GGA-PBEsol run on BaSrRhGe in #160, (11-20) surface, t_film = 4.3 Å finished: work function = 2.64 eV
r²SCAN+SOC run on Sr₃HfNb₂O₉ in #123, neutral Vac_{Sr} center (site 2 of 2), relative to the pure elements, supercell of 30 atoms (remark: doubtful: it includes the strain energy of another functional's geometry) finished: formation energy = 2.65 eV
HSE run on V₅W₄ in #164, Mo_{W} center (next to 8 V), 1-in-16 replacement finished: density of states within about 0.4 eV of the Fermi level = 0.778 states/eV per atom
r²SCAN run on Ti₄AuIn₃ in #123, (110) surface, t_film = 4.2 Å finished: mean distance to the nearest neighbour = 2.825 Å, distance between the film's outermost nuclei = 2.394 Å, shortest distance between two atoms = 2.684 Å